Formula & Symmetry & Case & Functional & Remark & Result \\
\hline
A-La₂O₃ & - & Ge substituting for La, N↑ − N↓ equivalent to 0 μB at q = -1 and 1 μB at q = -2 & DD-r2SCAN & one charge is never the lowest (negative U); one vibration describes it poorly; the host also self-traps holes; from an extrapolated curve; such barriers missed their lab check, and real ones can be far lower & Eb (Marcus), hole capture, q = -2 1.18 eV \\
a-InZnO (In:Zn = 1:2) & - & O atom (bonded to 1 In and 3 Zn; 2.98 Å from the defect) at an O vacancy holding one H (charge +1; as H on metal; the missing O was bonded to 2 In and 2 Zn; nearest metals Zn at 2.0 Å, In at 2.1 Å, Zn at 2.1 Å, In at 2.5 Å and Zn at 2.9 Å) & LAK on r2SCAN geometries & such values missed their lab check; a learned potential made the glass & nuclear quadrupole coupling constant C_Q of ¹⁷O 3.39 MHz \\
rhombohedral LaAlO₃ & R3̄c, No. 167 & complex formed by N substituting for O and an O vacancy defect, lowest-energy configuration for each charge state & HSE06 & rough, as the host's stress is far from linear; not checked against measurements & relaxation volume in charge state +1 with the Fermi level at the valence band maximum 1.4 Å³; defect relaxation volume in charge state +1 at EF = E_CBM 0.0 Å³; sensitivity of the defect formation energy to biaxial tensile strain in the (001) plane, charge state +1, electron chemical potential at the VBM 2 meV/%; lowest slope of formation energy vs. tensile strain among defect orientations, uniaxial stress along [100], charge +1, Fermi level at the valence band maximum -61 meV/%; upper limit over orientations of the formation energy vs. tensile strain slope, uniaxial stress along [100], charge +1, Fermi energy at the valence band edge 34 meV/% \\
product complex (PC) for the abstraction RhF₆(g) + GeH₃(g) → RhF₅(g) + GeH₃F(g) & - & triplet spin state & PW6B95-D3(BJ)//ωB97X-D3(BJ) & not checked against measurements & ΔH(298 K) relative to separated reactants -471.6 kJ mol⁻¹ \\
zinc-blende AlAs & F-43m & Al on As's site, net spin 1 μB at charge -1 and 0 μB at charge -2 & HISS & such barriers missed their lab check, and real ones can be far lower & classical activation energy for electron capture at charge -1, from the CC diagram 0.03 eV; Marcus barrier for conduction-band electron capture by the -1 charge state 0.04 eV; Eb (Marcus), hole capture, q = -2 1.93 eV \\
cubic Sc2O3 & Ia-3 & Mg on Sc's site next to Zr on Sc's site, in its lowest form at each charge & HSE06 & not checked against measurements & relaxation volume in charge state 0 0.0 Å³; biaxial strain coefficient of the defect formation energy ((001) plane, tensile positive), lowest value over all orientations, charge state 0 -2 meV/%; maximum dE_f/dε over defect orientations for biaxial tensile strain in the (001) plane, charge state 0 1 meV/%; rate of change of the formation energy with uniaxial-stress tensile strain along [110], q = 0, lowest value over orientations -6 meV/%; strain derivative of the defect formation energy for uniaxial stress along [110] (tensile strain positive), charge state 0, maximum over defect orientations 4 meV/% \\
B substituting for Si at the coincidence NiSi₂–TiN interface (Si-terminated NiSi₂(111), N-terminated TiN(111)) & - & one impurity atom per 0.88 nm², near-coincidence match of 7:12 surface cells, in-plane rotation 10.9°, misfit accommodated by straining TiN -2.8% and -2.8% & PBEsol & the same calculation in r2SCAN missed its lab check; an idealized interface, with no sites tried inside the TiN; the conductor would break within itself first; the fracture surfaces are metastable & Rice-Wang embrittlement energy per solute atom, signed negative for embrittlers and positive for cohesion enhancers, solute ending up on the TiN fracture surface -2.00 eV \\
wurtzite CdSe & P63mc & interstitial Pd & r2SCAN+rVV10 & - & Bader charge of the Pd atom in charge state +2 0.37 e; Bader charge of the Pd atom in charge state +1 0.00 e; Bader charge of the Pd atom in charge state 0 -0.19 e \\
β-Si3N4(0001) with 6.0 NH2 and 6.0 NH per nm² & - & band of the Si-N stretch of NH2 bonded to Hf and Si (one mode per cell) at the reacting site before the step N-Hf(NH2)(NMe2)2* + NH3 → N-Hf(NH2)2(NMe2)* + HNMe2 (earlier: Hf(NMe2)4 binds at N-H and loses NMe2 as HNMe2, then NH3 replaces the grafted group's NMe2 with NH2, releasing HNMe2), 1.5 nm² cell & r2SCAN+rVV10 & such values missed their lab check in r2SCAN+rVV10 & harmonic vibrational frequency 796 1/cm; harmonic wavenumber ν̃ of the deuterated analogue (D instead of H) 771 1/cm \\
(111)B-oriented InAs with a clean 2×2 surface & - & reaction GaCl3(g) → GaCl2* + Cl* (dissociative adsorption) at two atoms of one trimer (bare As and bare As), surface supercell of 1.92 nm² & r2SCAN+rVV10 & - & change in activation energy on including ZPE, with the adsorbed state as the initial state -0.02 eV; ZPE correction to the apparent activation barrier, measured from the separated reactants -0.01 eV; ZPE(adsorbed state before reaction) − ZPE(separated reactants) 0.02 eV; ΔZPE of reaction (separated reactants → product) 0.01 eV \\
free-standing defect-free H-phase WSe₂ monolayer with one Cr adatom, at 4% biaxial tensile strain & - & - & RPBE on r2SCAN+rVV10 geometries & the same calculation in r2SCAN+rVV10 missed its lab check & binding strength at the deepest site, measured from the isolated atom (positive if bound) 0.80 eV \\
cleavage of the Si–Ge bond by aqueous HF₂⁻ in the Si(OH)F₂-GeH₃ cluster model of SiGe & - & 3 additional explicit water molecules, 1 M etchant, associative pathway, not the lowest path found & r2SCAN-D4/SMD//B3LYP-D4 & this method missed its lab check; ωB97M-V's barriers for Ge and SiGe are far above those from measured etch rates & effective activation Gibbs energy at 25 °C (maximum rise above the lowest preceding minimum, reactants included) 44.6 kJ mol⁻¹ \\
bilayer of MoSiGeN4 (N-Si-N-Mo-N-Ge-N from the bottom) on MoSiGeN4 (N-Ge-N-Mo-N-Si-N from the bottom) in AbBcBbA BcCaCcB stacking & - & stacking order: bottom → top, anions: uppercase & optB86b-vdW & not checked against measurements & valence band edge referenced to the upper vacuum level -5.734 eV; CB edge position vs. top vacuum level -4.540 eV \\
reaction Hf(CH3O)(MeCp)2(CH3)* → Hf(MeCp)2(CH3)* + CH3O* on Si-terminated HfSi(210) (axes b < c < a) & - & - & optB88-vdW//rev-vdW-DF2 & the same calculation in rev-vdW-DF2 missed its lab check; DFT didn't follow the whole path & activation energy (Ea) relative to the adsorbed reactant state 0.38 eV; ETS − E(gas-phase reactant) -1.67 eV \\
NiSi & Pnma, No. 62 & I interstitial defect, energetically most favorable site, I supplied by HI precursor, H₂ given off & r2SCAN+rVV10 on rescaled r2SCAN geometries & not checked against measurements; the lowest interstitial has a host atom off its site, which may take a high barrier to reach; the small cell strains the interstitial, raising its energy & solution energy without ZPE correction 6.78 eV; energy of solution corrected for zero-point vibrations using r2SCAN frequencies 6.80 eV \\
gaseous MoO2(CH3S)Br & - & - & ωB97X-D3(BJ) & - & μ_tot 3.21 D \\
alpha-Ti & P63/mmc & Pd on Ti's site next to a vacancy of Ti, in the lowest form on its migration path & RPBE & a rival form or path lies close; the same calculation in PBEsol missed its lab check & V_rel -10.6 Å³ \\
clean rhodium (111) surface & - & ordered monolayer of the phosphonic acid C6H7O3P (R-PO(OH)2 → RPO3* + H2, R = phenyl), 4.02 molecules/nm², 2 per cell & optB88-vdW on rev-vdW-DF2 geometries & this kind of calculation missed its lab check; such changes were mostly too negative; noisy by about 0.05 eV & coating-induced work function change -1.15 eV \\
a Ga dangling bond (backed by three As) near the interface of Al2O3 on In0.5Ga0.5As(110) & - & 0.8 Å into the In0.5Ga0.5As from interface 2, the lower (110) face of In0.5Ga0.5As against Al2O3, total charge 0, reaction: Ga-H → bare Ga + H in a nearby bond & RPBE & one path at one site in one model; the bonds that change differ from those named; not checked against measurements & Ea (forward) 1.36 eV \\
[Ni(C₃H₄N₂)₂(OH)(H₂O)₃]+ (solvent: water) & - & octahedral, triplet, ligand bound by 2 ring N, protonated at ring N ×2; ligand, in any protonation state: pyrazole & B3LYP-D4/C-PCM with no outer waters & - & Ni–N(ring) distance 2.065 Å; d(Ni–OH) 2.043 Å; shortest Ni–O(water) distance 2.148 Å; max. nickel–water bond length r(Ni–Ow) 2.156 Å \\
reaction W((CH3)3CN)2(N(CH3)2)2(g) + 12 O3(g) → W(s) + 12 CO(g) + 15 H2(g) + 2 N2(g) + 12 O2(g) & - & - & optB88-vdW//rev-vdW-DF2 & this method missed its lab check, putting depositions too far uphill & electronic energy of reaction -19.99 eV; reaction Gibbs energy at 200 °C with all gaseous species at partial pressures of 1 bar -42.24 eV; reaction Gibbs energy at 300 °C with all gaseous species at partial pressures of 1 bar -46.13 eV; reaction Gibbs energy at 400 °C with all gaseous species at partial pressures of 1 bar -50.02 eV \\
a-InGaZnO (In:Ga:Zn = 1:4:1) & - & O atom (bonded to 2 In and 1 Ga; 3.32 Å from the defect) at an O vacancy (charge 0; the missing O was bonded to 1 In and 2 Ga; nearest metals In at 1.2 Å, Ga at 1.6 Å, Ga at 3.2 Å, Ga at 3.3 Å and Ga at 3.4 Å) & r2SCAN & such values missed their lab check; a learned potential made the glass; includes a lasting rearrangement of the glass & nuclear quadrupole coupling constant C_Q of ¹⁷O 4.73 MHz; asymmetry parameter η of the electric field gradient tensor 0.12 \\
α-PdCl₂ (110) surface & - & reaction Pd(PMe3)* + PMe3(g) → Pd(PMe3)2* at a top Pd atom (originally bonded to 4 Cl), cell area 1.55 nm² & HSE06-D3(BJ)//r2SCAN+rVV10 & not checked against measurements; a state may be metastable & ligand-uptake reaction energy -1.67 eV \\
c-In₂O₃ & - & complex formed by Ga substituting for In and an In vacancy defect, 6-fold O-coordinated In site (mean distance 2.19 Å) and 6-fold O-coordinated In site (mean distance 2.19 Å), total magnetic moment 0 μB for q = -1 and 1 μB for q = -2, metastable configuration for q = -1 & HSE06 & a lower electronic state was found; one charge is never the lowest (negative U); one vibration describes it poorly; the host also self-traps holes; from an extrapolated curve; such barriers missed their lab check, and real ones can be far lower & Eb (Marcus), hole capture, q = -2 0.07 eV \\